Computed values

Compound	Symmetry	System	Theory	Result
AlAsGa3P3	Pmm2, orthorhombic	-	HSE06	computed widest DOS gap near the Fermi level E_F 2.070 eV; computed energy gap between occupied and unoccupied states 2.070 eV
Nb4W5Mo	P4/mmm	(110) surface, 9.0 Å film	HSE06	vacuum work function 4.70 eV